Crystal & Space group & System & Theory & Remark & Result \\
\hline
cubic O$_3$Y$_2$ & - & calcium dopant on an yttrium site adjacent to an oxygen vacancy defect (CaY–VO), most stable geometry for each charge state & HSE06 & the supercell may bias an open shell's anisotropy; not checked against measurements & thermodynamic transition level ε(+1/0) relative to the valence band maximum at a hydrostatic volumetric strain of -1.5% 3.452 eV; thermodynamic transition level ε(+1/0) relative to the valence band maximum at a hydrostatic volumetric strain of +1.5% 3.482 eV; thermodynamic transition level +1/0 above the valence band edge for -2% biaxial strain on (001), in the most stable defect orientation 3.454 eV; thermodynamic transition level +1/0 above the valence band edge for +2% biaxial strain on (001), in the most stable defect orientation 3.470 eV; defect level E(+1/0) − E$_v$ in the most stable orientation, uniaxially stressed along [110] to -1% strain 3.470 eV; defect level E(+1/0) − E$_v$ in the most stable orientation, uniaxially stressed along [110] to +1% strain 3.476 eV \\
SiMe3(NMe2) adsorbed on α-quartz SiO2(0001) with 9.7 F per nm² & - & associative (non-dissociative) adsorption at 0.70 nm⁻² & r2SCAN+rVV10 & - & energy cost of deforming the surface to its adsorbed geometry 1.75 eV; deformation energy of the adsorbate 0.35 eV; interaction energy of the deformed adsorbate and surface -2.61 eV; nonlocal correlation contribution to the adsorption energy (dispersion) -0.50 eV \\
a free-standing (-111) film of 6 cation layers cut from monoclinic (P21/c) Hf0.5Zr0.5O2 & - & Hf and Zr in alternate planes, with 2 H2O taken up on each face, doped with 1 Sr for Hf and 1 O vacancy per 44 Å² cell, dopants in the outermost cation layer at the face with the higher vacuum level before doping & LDA on r2SCAN+rVV10 geometries & the same calculation in r2SCAN+rVV10 missed its lab check & E$_{seg}$ (vs. film center, < 0 favorable) -2.099 eV per Sr \\
amorphous HfAl$_2$O$_5$ with one added Ni atom & - & charge state +3, E$_F$ at midgap, averaged over the lowest-energy site of each cell & DD-PBE0 on r2SCAN geometries & not checked against measurements; a learned potential made the glass; the glass settled further in some cells & insertion energy relative to an isolated Ni atom -1.41 eV \\
cluster of 5 Mn atoms on Ti(0001) & - & lowest-energy isomer identified, without surface reaction & r2SCAN+rVV10 & this method missed its lab check; a larger cell may hold a lower, longer shape; the slab's magnetism may be an artefact & binding energy per atom relative to isolated adatoms (positive = bound) 0.11 eV; average binding energy per atom of the supported cluster, free-atom reference (positive = bound) 3.19 eV \\
reaction Ru(cymene)(chd)* → Ru(cymene)* + chd* on Ru(10-15) precovered with 11.8 H per nm² & - & 1.69 nm² cell, chd: 1,3-cyclohexadiene, cymene: p-cymene & optB88-vdW//rev-vdW-DF2 & the same calculation in rev-vdW-DF2 missed its lab check on clean surfaces' barriers; the barrier may be far too high, as the path may not begin at the reactant's lowest pose & E$_{TS}$ relative to the gas-phase reactant -2.90 eV; TS energy shift, covered minus clean surface, gas-referenced 2.22 eV \\
alpha-Al$_2$O$_3$ & No. 167 & calcium dopant on an aluminum site adjacent to a chlorine dopant on an oxygen site (CaAl–ClO), charge +1, spin 1/2, about C1 symmetry, nucleus: Cl with 3 Al at 2.13 to 2.24 Å and 1 Ca at 2.51 Å, part of the defect, 6.03 Å from the atom with the most spin & DD-PBE0 on HSE06 geometries & the isotropic part lacks core polarization & ³⁵Cl isotropic hyperfine coupling constant 0.47 MHz; axial part b of the chlorine-35 hyperfine interaction (where A∥ = a + 2b) 0.44 MHz \\
reaction HI* → H* + I* on Rh(111) precovered with 1.9 (Cp) per nm² & - & lateral cell area: 1.57 nm² & harmonic transition-state theory on RPBE//rev-vdW-DF2 & the saddle is mainly another motion than the bond's breaking & log10 of the reverse rate constant in s⁻¹ at 300 °C, per site at unit coverages -4.3 \\
N diffusion along the Σ11 (113)[1-10] symmetric tilt grain boundary in fcc Au & - & - & PBEsol & the same calculation in r2SCAN missed its lab check & E$_{segr}$ vs the solute in its ground-state site in bulk Au (<0 = bound) -0.50 eV \\
oxygen vacancy near the HfO$_2$/GaN(0001) interface & - & 3.3 Å into amorphous HfO$_2$ from interface 1 (Ga face, (0001), of GaN), site bonded to 4 Hf & HSE06 & one site in one model; one charge is only metastable; the glass itself may hold the carrier; the defect moves or rebonds away from this site; not converged with the cell's size; a lower structure may be missing; this method missed its lab check & E(+2/-2) − E$_V$, with E$_V$ of GaN 4.04 eV; E$_{CBM}$(GaN) − ε(+2/-2) -0.83 eV; +2/-2 trap level above the valence band edge of amorphous HfO$_2$ 4.93 eV; thermodynamic transition level (+2/-2), energy below the conduction band minimum of amorphous HfO$_2$ 0.63 eV \\
tetragonal SiTa$_2$ & No. 140 & nitrogen at an interstitial site adjacent to a tantalum vacancy defect ($\mathrm{N_{i}}$–$\mathrm{v_{Ta}}$) & LAK + defect scattering theory & not checked against measurements; spin-orbit coupling would change it & orientationally averaged specific residual resistivity (dilute limit) 66.4 μΩ cm per at.% \\
As on Ga's site near the interface of Al2O3 on cation-terminated In0.5Ga0.5As(001) & - & 9.3 Å into the In0.5Ga0.5As from interface 2, the lower cation-terminated (001) face of In0.5Ga0.5As against Al2O3 & HISS & one site in one model; the same calculation in HSE06 missed its lab check & E(+2/+1) − E$_V$, with E$_V$ of In$_{0.5}$Ga$_{0.5}$As 0.28 eV; E(+1/0) − E$_V$, with E$_V$ of In$_{0.5}$Ga$_{0.5}$As 0.62 eV \\
interstitial H near the interface of pseudomorphic Ge on Si(001) & - & 4.1 Å into the Si from interface 1, bonded to 2 Si at charge +1, bonded to 1 Si at charge -1, Fermi level at the VBM of Ge, against H2 molecules & HISS & one site in one model; its depth differs with its charge; not checked against measurements & formation energy, charge state +1 1.69 eV \\
o-HfO$_2$ & No. 29 & carbon dopant on an oxygen site adjacent to a tantalum dopant on a hafnium site (CO–TaHf), charge 0, spin 1/2, on the O site with 3 Hf at a mean 2.10 Å, about C1 symmetry, nucleus: Ta with 1 C at 1.96 Å and 6 O at 2.04 to 2.25 Å, part of the defect, 1.96 Å from the atom with the most spin & DD-PBE0 on HSE06 geometries & transition-metal guests' couplings missed their lab check; this charge is never the stable one; much of the isotropic part may be the PAW potential's error; the PAW potential made test molecules' isotropic parts too large; the electron may be partly the host's own; the orbital term is left out, and may be large; the isotropic part lacks core polarization & isotropic hyperfine interaction parameter for tantalum-181 -76.2 MHz \\
a free-standing (010) film of 6 cation layers cut from polar orthorhombic (Pca21) ZrO2 & - & polar axis c, 2×1 cell, bare, doped with 1 Ge for Zr per 54 Å² cell, dopants in the middle layers & one-shot HSE06 on r2SCAN+rVV10 orbitals and geometries & not checked against measurements; the k-mesh can miss a band edge & higher of the two faces' vacuum levels minus the valence band edge energy 8.81 eV; ionisation energy I measured to the lower of the slab's two vacuum levels 8.62 eV; electron affinity (E$_{vac}$ − E$_C$), higher-E$_{vac}$ face 3.87 eV; E$_{EA}$ on the low-vacuum-level side of the slab 3.68 eV; calculated band gap (counting any surface states) 4.93 eV \\
one H2 molecule on free-standing graphene with a divacancy rebuilt as three pentagons and three heptagons & - & - & HSE06-D3(BJ) on r2SCAN+rVV10 geometries & r2SCAN+rVV10 missed its lab check on the few such cases measured; one such state, which may not be the lowest & relative energy of the dissociated chemisorbed state (free-gas reference) -0.54 eV \\